Compound  Space group  System  Functional  Remark  Electronic DOS in a window of about ±0.4 eV centered on the Fermi energy [states/eV per atom]
SrZn<sub>5</sub>  #191  -  DFT-PBEsol  -  0.376
NiAg2Cu5  Pmmm  -  DFT-HSE06  -  0.264
CoRh<sub>4</sub>V<sub>4</sub>  #139  Cu-for-Rh substitution, 1 in 12  DFT-PBEsol  -  1.105
C<sub>3</sub>Si<sub>8</sub>Sn<sub>3</sub>  #8  -  DFT-r2SCAN  -  0.166
tantalum diboride  #164  -  vdW-DF3-opt1  -  0.338
IrCu2Al9  P4/mmm  Si substituting for Al (site 4 of 4), 1 in 36  DFT-PBEsol  -  0.348
ordered Hf<sub>0.5</sub>Zr<sub>0.5</sub>Ir<sub>2</sub>Zn  #123  -  DFT-HSE06  doubtful  0.086
Au<sub>3</sub>BaPt<sub>2</sub>  #191  neutral Pt monovacancy, 36-atom cell  DFT-r2SCAN  -  0.366
CaMg<sub>2</sub>Rh  #62  In-for-Mg substitution, 1 in 16  DFT-PBEsol  -  0.496
Al<sub>6</sub>CuNiPt<sub>2</sub>  #156  -  r2SCAN+SOC  -  0.198
TaMoS3Te  Imm2  neutral Mo-on-Te antisite, 24-atom cell  DFT-r2SCAN  doubtful: the cell, or its vacuum, may be too small for this result  0.267
AuCoIr<sub>2</sub>La<sub>6</sub>  #146  Pd-for-Au substitution, 1 in 4  BEEF-vdW  -  0.808
Ca3Pd4Al4  I-42m  Zn substituting for Pd, 1 in 12  DFT-PBEsol  -  0.463
Ni3C  R-3c  Al substituting for Ni, 4.17% Al  HISS  -  0.295
Si<sub>6</sub>TaV<sub>2</sub>  #21  neutral vanadium monovacancy, 36-atom cell  r2SCAN+SOC  -  0.357
AsSnTe<sub>3</sub>  -  Pb-for-As substitution in a sheet, 1 in 7  DFT-PBEsol  -  0.446